clean AlN(0001) (2×2) Al-adatom surface, neutral Y atom on Al's site, 1.00 nm² surface cell | RPBE//r²SCAN+rVV10 (remark: r2SCAN+rVV10 missed its lab check; includes a rearrangement of the surface) | segregation energy from the fifth atomic layer to an adatom's place (negative if favourable): -0.73 eV | segregation energy from the fifth atomic layer to the top atomic layer (a site that bears an adatom) (negative if favourable): -1.37 eV | segregation energy from the fifth atomic layer to the top atomic layer (a threefold site) (negative if favourable): -2.94 eV | E_seg(5→3), negative when segregation is favoured: -0.16 eV
GaAs(111)B-2×2 free of foreign adsorbates, neutral N atom on As's site, surface cell area 1.66 nm² | HSE06-D3(BJ)//r²SCAN+rVV10 (remark: r2SCAN+rVV10 missed its lab check) | energy of the substituent replacing an adatom relative to layer 5 (negative if favourable): 0.37 eV | segregation energy to an adatom-bearing site of the outermost atomic layer from the fifth (negative values favor segregation): 0.04 eV | segregation energy from the fifth atomic layer to a threefold site in the top atomic layer (negative if favorable): -0.27 eV | ΔE_seg from the 5th to the 3rd atomic layer (negative favours segregation): -0.49 eV